Simulation summary

BiInS in C2/m by r²SCAN+rVV10 => calculated band gap 0.73 eV
TiBe15Si16As32 in I-4 by DFT-r2SCAN => shear modulus 59 GPa, Young's modulus 143 GPa
Mn6Co5Ga in Cmmm, (132) surface by DFT-r2SCAN => surface energy 2.15 J/m2
wurtzite indium phosphide in P6<sub>3</sub>mc, nickel interstitial (Ni<sub>i</sub>) by r²SCAN+rVV10 => binding energy of one added Ni atom -1.28 eV, volume that one added Ni atom takes up 2.4 Å³, change of the cell's net moment with one Ni atom added 0.00 μB
Y<sub>2</sub>MgO in R-3m, (10-11)-oriented surface by DFT-r2SCAN => surface energy 0.91 J/m2
D019 Fe<sub>3</sub>Sn in P6<sub>3</sub>/mmc, (10-10)-oriented surface by BEEF-vdW, on RPBE's structures => adsorption energy of H by BEEF-vdW -0.38 eV, adsorption energy of O by BEEF-vdW -0.32 eV, adsorption energy of H less that of O by BEEF-vdW -0.06 eV
AgAsO3 in R-3, (11-20) surface by DFT-r2SCAN => surface energy 0.54 J/m2
Cu<sub>3</sub>NbTe<sub>4</sub> in I-42m by r²SCAN+rVV10 => formation energy -0.11 eV/atom
Fe<sub>2</sub>AlO<sub>4</sub> spinel, (100)-oriented surface by DFT-r2SCAN (remark: on (100), next to Fe and O) => barrier to splitting adsorbed H2 in r2SCAN 0.45 eV, barrier to splitting gaseous H2 in r2SCAN 0.283 eV, energy of H2's fragments side by side in r2SCAN 0.20 eV, transition-state energy for splitting H2 in r2SCAN 0.28 eV
GaAlN2 in P3m1 by QSGW with the vertex => band gap by QSGW with the vertex 5.06 eV, least direct gap by QSGW with the vertex 5.06 eV
monoclinic perovskite bismuth scandate by DFT-r2SCAN => bulk modulus 98 GPa
lanthanum formate (La(HCO<sub>2</sub>)<sub>3</sub>) in R3m, gap: G0W0 by G₀W₀@r²SCAN => calculated least direct gap by G0W0, before the exciton 8.13 eV
ScPt<sub>12</sub>B<sub>6</sub> in Cmc2<sub>1</sub> by DFT-r2SCAN => density 15.76 g/cm³, energy above competing phases 84 meV/atom, cohesive energy 6.12 eV/atom, states at Fermi level 0.29 per eV per atom
BiInTe<sub>2</sub> in R-3m by DFT-r2SCAN => density 7.12 g/cm³, energy above competing phases 63 meV/atom, cohesive energy 2.60 eV/atom, states at Fermi level 0.01 per eV per atom
Ag<sub>3</sub>InI<sub>6</sub> in P2<sub>1</sub> by DFT-HSE06 => calculated band gap 2.44 eV
Ca2AgZn in P4/mmm, (103) surface by r²SCAN+rVV10 (remark: perhaps lowered by a distortion) => surface energy 0.91 J/m2
Ca16RuSi7O32 in Cm by r²SCAN0 => volume 13.7 Å³/atom
Th<sub>2</sub>Ge in I4/mcm, (111)-oriented surface by r²SCAN+rVV10 => surface energy 1.58 J/m2
Gd(OH)<sub>2</sub>Cl in P2<sub>1</sub>/m by DFT-r2SCAN (remark: the magnetic order is undecided) => largest atomic moment 6.89 μB, magnetisation 1.12 T, lead of parallel spins over the best other order 0.0 meV per magnetic atom
In<sub>3</sub>Te<sub>2</sub> in R-3m, (01-12)-oriented surface by DFT-r2SCAN => work function 4.27 eV
MgZrO3 in R-3, (0001) surface by DFT-r2SCAN => surface energy 1.06 J/m2
Y<sub>2</sub>CI<sub>2</sub> in R-3m by the study of doping limits (r²SCAN+rVV10, against HSE06's band edges) => n-type doping limit below the conduction-band bottom -0.46 eV, p-type doping limit above the valence-band top 0.84 eV
TiSn<sub>2</sub>O<sub>6</sub> in P4<sub>2</sub>/mnm by r²SCAN (on a learned potential's structures, which DFT didn't relax again where its forces were small, with any size correction from that potential's own relaxations) => migration barrier for O by vacancies in all three directions 1.41 eV
tr6-calcium digermanide by r²SCAN+rVV10 => magnetic moment 0.00 μB/atom
GdHg<sub>5</sub> in P-62m by DFT-r2SCAN => density 13.35 g/cm³, energy above competing phases 20 meV/atom, cohesive energy 1.31 eV/atom, states at Fermi level 0.35 per eV per atom
PdTe<sub>5</sub> in P2/m by DFT-r2SCAN => density 6.97 g/cm³, energy above competing phases 33 meV/atom, cohesive energy 2.71 eV/atom, states at Fermi level 0.38 per eV per atom
ordered ZnTe<sub>0.75</sub>Se<sub>0.25</sub> in P-43m by DFT-r2SCAN => electronic permittivity 7.52
TaFeSi<sub>2</sub> in Immm by DFT-r2SCAN => largest atomic moment 1.18 μB, magnetisation 0.00 T, size of the spin polarisation at Fermi level 0.00 %, lead of parallel spins over the best other order -33 meV per magnetic atom
ordered In<sub>0.2</sub>Al<sub>0.8</sub>Sb in Imm2, (110)-oriented surface by DFT-r2SCAN => surface energy 0.73 J/m2
Fe<sub>6</sub>CoAl in R-3m, (21-31)-oriented surface by DFT-r2SCAN => surface energy 2.60 J/m2
K<sub>4</sub>CdAs<sub>2</sub> in R-3m by G0W0 with spin-orbit coupling => calculated band gap 1.71 eV
AlGe in P-1, interstitial Be by DFT-r2SCAN => binding energy of one added Be atom -1.90 eV, volume that one added Be atom takes up 6.4 Å³, change of the cell's net moment with one Be atom added 0.00 μB